Computed values

Be migration by the interstitial mechanism in TaB2 (P6/mmm) was studied in r²SCAN, where its Be magnetic moment in the lowest-energy configuration equals 0 Bohr magnetons, its defect-induced volume change upon relaxation, lowest-energy state equals 14.0 Å3 and its shortest Be–B interatomic distance in the most stable configuration equals 1.88 Å.